Calculated properties

wurtzite AlN (No. 186), Mg-Mg pair (Mg_Al–Mg_Al), charge -1, spin 1/2, about Cs symmetry, nucleus: N with 3 Al at 1.84 to 1.87 Å and 1 Mg at 2.01 Å, 3.23 Å from the atom with the most spin, mean of 2 alike by r2SCAN on HSE06 geometries (remark: in a test radical the isotropic part was over 25% off the all-electron value) → ¹⁴N isotropic hyperfine coupling constant 3.12 MHz, ¹⁴N dipolar HFCC A_dip (A∥ = A_iso + 2A_dip) 2.56 MHz
wurtzite GaN, Li-Fe pair (Li_Ga–Fe_Ga), charge 0, spin 5/2, about C1 symmetry, nucleus: N with 3 Ga at 1.94 to 1.96 Å and 1 Li at 2.30 Å, 3.84 Å from the atom with the most spin by DD-PBE0 on HSE06 geometries (remark: the ground state is unsure; may be spin-contaminated) → ¹⁴N isotropic hyperfine coupling constant 4.81 MHz, ¹⁴N dipolar HFCC A_dip (A∥ = A_iso + 2A_dip) 6.94 MHz, ¹⁴N NQCC 4.11 MHz, ∫(ρ↑ − ρ↓) dV over the atom's Voronoi cell 0.742 electrons
β-Si₃N₄, P-Hf pair (P_Si–Hf_Si), charge 0, spin 1/2, about C1 symmetry, nucleus: N with 3 Si at 1.73 to 1.76 Å, 3.17 Å from the atom with the most spin by DD-PBE0 on HSE06 geometries (remark: this charge is never the stable one) → ¹⁴N isotropic hyperfine coupling constant 38.4 MHz, ¹⁴N dipolar HFCC A_dip (A∥ = A_iso + 2A_dip) 2.17 MHz, ¹⁴N NQCC -2.07 MHz, ∫(ρ↑ − ρ↓) dV over the atom's Voronoi cell 0.071 electrons
orthorhombic Si₂N₂O (No. 36), O-N pair (O_N–N_O), charge +1, spin 1/2, about C1 symmetry, nucleus: N with 2 Si at 1.66 to 1.70 Å, part of the defect and with the most spin by HSE06 → ¹⁴N isotropic hyperfine coupling constant 27.5 MHz, ¹⁴N dipolar HFCC A_dip (A∥ = A_iso + 2A_dip) 37.5 MHz, ¹⁴N NQCC 5.37 MHz, ηQ 0.57, ∫(ρ↑ − ρ↓) dV over the atom's Voronoi cell 0.813 electrons, PAW-sphere s spin population of the atom 0.020 electrons
monoclinic HfO₂ (No. 14), N-Sn pair (Nᵢ–Sn_Hf), charge +2, spin 1/2, about C1 symmetry, nucleus: N with 2 O at 1.34 to 1.37 Å and 4 Hf at 2.38 to 2.94 Å, part of the defect and with the most spin by HSE06 → ¹⁴N isotropic hyperfine coupling constant 44.4 MHz, ¹⁴N dipolar HFCC A_dip (A∥ = A_iso + 2A_dip) 42.3 MHz, ¹⁴N NQCC 5.16 MHz, ηQ 0.40, ∫(ρ↑ − ρ↓) dV over the atom's Voronoi cell 0.669 electrons, PAW-sphere s spin population of the atom 0.024 electrons
hexagonal BN, missing B atom, at the measured lattice, charge 0, spin 1/2, about C2v symmetry, nucleus: N with 2 B at 1.41 Å, 2.76 Å from the atom with the most spin by PBEsol on HSE06 geometries (remark: may be spin-contaminated) → ¹⁴N isotropic hyperfine coupling constant -35.2 MHz, ¹⁴N dipolar HFCC A_dip (A∥ = A_iso + 2A_dip) -23.9 MHz, ¹⁴N NQCC 5.41 MHz, ∫(ρ↑ − ρ↓) dV over the atom's Voronoi cell -0.493 electrons
theta-Al₂O₃, vacancy-N pair (v_Al–N_O), charge -1, spin 1/2, on the Al site with 4 O at a mean 1.77 Å and the O site with 3 Al at a mean 1.79 Å, about C1 symmetry, nucleus: N with 1 O at 1.35 Å and 2 Al at 1.89 to 2.02 Å, part of the defect and with the most spin by PBEsol on HSE06 geometries (remark: this charge is never the stable one) → ¹⁴N isotropic hyperfine coupling constant 13.1 MHz, ¹⁴N dipolar HFCC A_dip (A∥ = A_iso + 2A_dip) 27.7 MHz, ¹⁴N NQCC -5.46 MHz, ∫(ρ↑ − ρ↓) dV over the atom's Voronoi cell 0.538 electrons
ordered Hf₀.₅Zr₀.₅O₂ (No. 7), N-La pair (N_O–La_Hf), polar orthorhombic phase, Hf and Zr in alternate (001) planes, charge +1, spin 1/2, on the O site with 2 Hf and 2 Zr at a mean 2.19 Å, about C1 symmetry, nucleus: N with 1 O at 1.36 Å, 1 Hf at 2.15 Å, 1 Zr at 2.15 Å and 1 La at 2.64 Å, part of the defect and with the most spin by PBEsol on HSE06 geometries (remark: this charge is never the stable one) → ¹⁴N isotropic hyperfine coupling constant 14.0 MHz, ¹⁴N dipolar HFCC A_dip (A∥ = A_iso + 2A_dip) 30.5 MHz, ¹⁴N NQCC -5.73 MHz, ∫(ρ↑ − ρ↓) dV over the atom's Voronoi cell 0.587 electrons
rutile GeO₂, N-N pair (N_O–N_O), charge +1, spin 1/2, about C1 symmetry, nucleus: N with 1 N at 1.44 Å and 3 Ge at 1.92 to 2.08 Å, part of the defect, 1.44 Å from the atom with the most spin by PBEsol on HSE06 geometries (remark: this charge is never the stable one) → ¹⁴N isotropic hyperfine coupling constant -0.32 MHz, ¹⁴N dipolar HFCC A_dip (A∥ = A_iso + 2A_dip) 7.12 MHz, ¹⁴N NQCC 3.97 MHz, ∫(ρ↑ − ρ↓) dV over the atom's Voronoi cell 0.128 electrons